Q: What does r2SCAN give for an O atom (bonded to 2 In and 2 Ga at 1.86 to 2.26 Å) in amorphous In-Ga oxide (In:Ga = 1:2) (defect-free, quenched sample 4) (remark: such values missed their lab check; a learned potential made the glass)?
A: The ¹⁷O C_Q is 3.09 MHz and the EFG asymmetry parameter η is 0.34.

Task: estimate the LAK on r2SCAN geometries result for an O atom (bonded to 2 Ga and 1 Zn; 2.63 Å from the defect) at an O vacancy with one H 2.5 Å away (charge -1; as H on metal; the missing O was bonded to 2 Ga and 2 Zn; the metals nearest to the vacant site are Zn at 1.6 Å, Ga at 2.1 Å, Ga at 2.2 Å, Zn at 2.4 Å and Ga at 3.6 Å) in amorphous gallium-zinc oxide (2:1 Ga:Zn) (remark: such values missed their lab check; a learned potential made the glass; metals trap two of the electrons).
Answer: ¹⁷O C_Q 4.33 MHz

Q: What does LAK on r2SCAN geometries give for an O atom (bonded to 2 In and 1 Zn; 2.61 Å from the defect) at interstitial H (charge -1; as H on metal; nearest metals Zn at 1.7 Å, In at 2.0 Å, Zn at 2.5 Å, In at 3.1 Å and In at 3.3 Å) in amorphous indium-zinc oxide (2:1 In:Zn) (remark: such values missed their lab check; a learned potential made the glass; usually not the lowest form at this charge; includes a lasting rearrangement of the glass; the sign means little, as η is near 1)?
A: The ¹⁷O C_Q is 2.80 MHz.

Q: What does HSE06 on r2SCAN geometries give for an O atom (bonded to 1 Ga and 2 Zn; 2.73 Å from the defect) at interstitial H (charge -1; as H on metal; nearest metals Ga at 1.6 Å, Zn at 2.0 Å, Ga at 3.1 Å, Zn at 3.1 Å and Zn at 3.2 Å) in amorphous gallium-zinc oxide (5:1 Ga:Zn) (remark: such values missed their lab check; a learned potential made the glass; usually not the lowest form at this charge; includes a lasting rearrangement of the glass)?
A: The ¹⁷O C_Q is 5.68 MHz.

Q: What does LAK on r2SCAN geometries give for an O atom (bonded to 1 Ga and 2 Zn; 3.10 Å from the defect) at an O vacancy holding one H (charge -1; as H on metal; the missing O was bonded to 1 In, 1 Ga and 1 Zn; nearest metals In at 1.9 Å, Ga at 2.0 Å, Zn at 2.4 Å, In at 2.5 Å and Ga at 3.0 Å) in amorphous 3:2:1 indium-gallium-zinc oxide (remark: such values missed their lab check; a learned potential made the glass; it may ionize in a larger cell; metals trap two of the electrons, and in HSE06 such forms are almost never as stable as charge +1; includes a lasting rearrangement of the glass)?
A: The ¹⁷O C_Q is 3.87 MHz.

Q: What does HSE06 on r2SCAN geometries give for an O atom (bonded to 1 In and 2 Ga at 1.85 to 2.15 Å) in amorphous In-Ga-Zn oxide (In:Ga:Zn = 2:3:1) (defect-free, quenched sample 5) (remark: such values missed their lab check; a learned potential made the glass)?
A: The ¹⁷O C_Q is 5.82 MHz.